Calculations on SiF2I2* → SiFI2* + F* on Si/Ti-terminated Ti5Si3(0001) with rev-vdW-DF2 (remark: this method missed its lab check; the program warned about an electronic state; the barrier may be too low, as DFT didn't follow the whole path; it probably has a faster way to split) yield an energy of the transition state relative to the gas-phase reactant of -2.44 eV.